DFT results

| Crystal | Space group | System | Theory | Remark | Result |
|---|---|---|---|---|---|
| CdInGaSe2Te2 | C2, No. 5 | point defect Vac_Te^0, pure-element reservoirs, 35-atom supercell | r2SCAN | - | defect formation energy 2.2 eV |
| Hf4SSe3Te4 | Pm, No. 6 | point defect Se_Te^0 (site 2 of 4), pure-element reservoirs, 24-atom supercell | SevenNet-0+D3(BJ) (machine-learned potential) | - | defect formation energy -0.8 eV |
| Sc3MnAl3Si2 | P-62m | - | LDA | not the ground state; doubtful: it includes the strain energy of another functional's geometry | enthalpy of formation -0.6 eV/atom |
| Ag8Al intermetallic | I4/mmm, No. 139 | (001)-oriented surface, 8.1 Å thick film | EAM (force field) | - | surface energy 1.0 J/m² |
| Sc2Co3Al intermetallic | - | (10-10) slab, thickness t ≈ 9 Å (ordered-cell indices), Ir substitution at the outermost Co sites | HSE12s | - | magnetization M 0.6 μB per atom |
| KNa2P (potassium sodium phosphide) | Pmmn, No. 59 | (010)-oriented surface, 12.8 Å thick film | HSE06 | - | average nearest-neighbor distance 3.008 Å; film thickness (nucleus to nucleus) 12.34 Å; shortest nearest-neighbor distance 2.864 Å |
| BaIrO3 | P63mc | - | TASK | - | N(E) within ~0.2 eV of E_F 0.510 states/eV per atom |
| Nb4CoIr3Pb4 intermetallic | P-43m, No. 215 | - | PBEsol | - | enthalpy of formation -0.1 eV/atom |
| Nb5Si3 | P63/mcm | Ga substituting for Si, 1 in 12 | r2SCAN | - | unit-cell parameter a 7.552 Å; cell parameter along the c axis 5.266 Å; lattice volume change on a per-atom basis 0.492 % |
| BaW2O6 (barium tungsten oxide) | C2/m, No. 12 | vanadium-for-W substitution, 1 out of 8 | r²SCAN+rVV10 | doubtful: it includes the strain energy of another functional's geometry | ΔE_sub -0.6 eV |
| CsCdBiBr6 | P312 | (11-20) surface, 3.6 Å film | r2SCAN | - | computed VBM–CBM gap 3.0 eV |
| Zr2Ni12Si7 (zirconium nickel silicide) | P-3, No. 147 | point defect Ge_Si (6-fold site), 1 out of 14 | SevenNet-0 (machine-learned potential) | - | ΔE_sub 0.6 eV |